[SCAN+rVV10] Heusler Co2MnSb (Fm-3m): density of electronic states g(E) within roughly 0.2 eV on either side of the Fermi level = 0.196 states/eV per atom, average band velocity magnitude at E_F = 8.203 10⁵ m/s, spin polarization near the Fermi level = 99.79 %, max. atomic spin moment m_s = 3.616 μ_B
[AM05] LaAuMn2 (R3m) (remark: not the ground state): density of electronic states g(E) within roughly 0.2 eV on either side of the Fermi level = 1.010 states/eV per atom, average band velocity magnitude at E_F = 2.089 10⁵ m/s, spin polarization near the Fermi level = -50.83 %, max. atomic spin moment m_s = 3.750 μ_B
[MS-PBEl] MgCrF6 (R-3): density of electronic states g(E) within roughly 0.2 eV on either side of the Fermi level = 0.837 states/eV per atom, spin polarization near the Fermi level = 100 %, max. atomic spin moment m_s = 1.990 μ_B
[PBEsol+SOC] trigonal Au2Se (P-3m1): density of electronic states g(E) within roughly 0.2 eV on either side of the Fermi level = 0.548 states/eV per atom, average band velocity magnitude at E_F = 8.436 10⁵ m/s
[rSCAN] Nb3Sb (Pm-3n), at 8 GPa (remark: doubtful): density of electronic states g(E) within roughly 0.2 eV on either side of the Fermi level = 0.484 states/eV per atom
[HSEsol] rhombohedral CuMg4Rh3 (R-3m): density of electronic states g(E) within roughly 0.2 eV on either side of the Fermi level = 0.221 states/eV per atom
[r2SCAN] tetragonal GdNSn (P4/nmm): density of electronic states g(E) within roughly 0.2 eV on either side of the Fermi level = 0.465 states/eV per atom, spin polarization near the Fermi level = 28.28 %, max. atomic spin moment m_s = 6.877 μ_B
[HSE06] rhombohedral Lu3S2 (R-3m): density of electronic states g(E) within roughly 0.2 eV on either side of the Fermi level = 0.509 states/eV per atom, Hill-averaged shear modulus G_H = 54.09 GPa, VRH-averaged elastic modulus E = 132.3 GPa, elastic stiffness constant C11 = 151.6 GPa, elastic stiffness constant C12 = 33.85 GPa, elastic stiffness constant C13 = 52.42 GPa
[LDA] tetragonal PbTaTi2 (P4/mmm): density of electronic states g(E) within roughly 0.2 eV on either side of the Fermi level = 0.693 states/eV per atom, average band velocity magnitude at E_F = 3.597 10⁵ m/s
[r2SCAN+rVV10] tetragonal HfNiSc (P4/nmm), constrained to the YHfNi lattice: density of electronic states g(E) within roughly 0.2 eV on either side of the Fermi level = 0.935 states/eV per atom
[rVV10] rhombohedral Ca2IrNi (R3m), constrained to the Sr2IrNi lattice: density of electronic states g(E) within roughly 0.2 eV on either side of the Fermi level = 1.058 states/eV per atom, average band velocity magnitude at E_F = 2.182 10⁵ m/s
[r2SCAN] ZrRu2Sn (Fm-3m), -1% biaxial strain in the (001) plane: density of electronic states g(E) within roughly 0.2 eV on either side of the Fermi level = 0.084 states/eV per atom, strain energy E_s = 4.176 meV atom⁻¹, mean in-plane stress (negative in compression) = -4.077 GPa
[LDA] monoclinic Ca4I2STe (P2/m): density of electronic states g(E) within roughly 0.2 eV on either side of the Fermi level = 0.528 states/eV per atom
[LDA] orthorhombic CdTi3Zn2 (Cmmm), constrained to the Ti3Zn2Ga lattice: density of electronic states g(E) within roughly 0.2 eV on either side of the Fermi level = 1.172 states/eV per atom, max. atomic spin moment m_s = 0.000 μ_B
[r2SCAN+SOC] orthorhombic Al4Cu2Rh (Cmmm): density of electronic states g(E) within roughly 0.2 eV on either side of the Fermi level = 0.228 states/eV per atom
[r2SCAN] tetragonal Cu2Hf2Pd (I4/mmm): density of electronic states g(E) within roughly 0.2 eV on either side of the Fermi level = 0.863 states/eV per atom, Hill-averaged shear modulus G_H = 26.57 GPa, VRH-averaged elastic modulus E = 75.30 GPa, elastic stiffness constant C11 = 156.5 GPa, elastic stiffness constant C12 = 142.4 GPa, elastic stiffness constant C13 = 147.9 GPa
[HSE06] rhombohedral Cu3SiZr2 (R-3m): density of electronic states g(E) within roughly 0.2 eV on either side of the Fermi level = 0.352 states/eV per atom, spin polarization near the Fermi level = -7.04 %, max. atomic spin moment m_s = 0.795 μ_B
[BLYP] W2N (P63/mmc), +1.6% biaxial strain in the (0001) plane: density of electronic states g(E) within roughly 0.2 eV on either side of the Fermi level = 0.766 states/eV per atom, strain energy E_s = 11.96 meV atom⁻¹, mean in-plane stress (negative in compression) = 9.051 GPa
[r2SCAN] tetragonal NbNiTaZn (P4mm): density of electronic states g(E) within roughly 0.2 eV on either side of the Fermi level = 0.794 states/eV per atom, average band velocity magnitude at E_F = 3.467 10⁵ m/s, Drude ħω_p (rms average over x, y and z) = 5.038 eV, in-plane Drude plasma frequency = 5.116 eV, intraband plasma frequency ω_p (E ∥ c) = 4.880 eV, mean ρ_0 × λ over crystal directions = 8.948 10⁻¹⁶ Ω m²
[AM05] tetragonal As2Ba2MnO2Zn2 (I4/mmm), +0.5% equibiaxial strain in (001): density of electronic states g(E) within roughly 0.2 eV on either side of the Fermi level = 0.249 states/eV per atom, spin polarization near the Fermi level = -64.37 %, max. atomic spin moment m_s = 4.207 μ_B
[r2SCAN-L] YSi2 (P6/mmm): density of electronic states g(E) within roughly 0.2 eV on either side of the Fermi level = 0.602 states/eV per atom, average band velocity magnitude at E_F = 6.844 10⁵ m/s
[r2SCAN+D3(BJ)+SOC] Heusler HfPd2Sn, +1.6% equibiaxial strain in (001): density of electronic states g(E) within roughly 0.2 eV on either side of the Fermi level = 0.366 states/eV per atom, average band velocity magnitude at E_F = 5.431 10⁵ m/s, strain energy E_s = -0.766 meV atom⁻¹, mean in-plane stress (negative in compression) = -0.241 GPa
[PBEsol+SOC] cubic Rh3Sb (Pm-3m), -2.4% equibiaxial strain in (001): density of electronic states g(E) within roughly 0.2 eV on either side of the Fermi level = 0.582 states/eV per atom, average band velocity magnitude at E_F = 3.348 10⁵ m/s, strain energy E_s = 19.28 meV atom⁻¹, mean in-plane stress (negative in compression) = -8.924 GPa
[v2-sregTM] ReFe2In (Fm-3m): density of electronic states g(E) within roughly 0.2 eV on either side of the Fermi level = 1.015 states/eV per atom, average band velocity magnitude at E_F = 2.268 10⁵ m/s, spin polarization near the Fermi level = 2.89 %, max. atomic spin moment m_s = 1.212 μ_B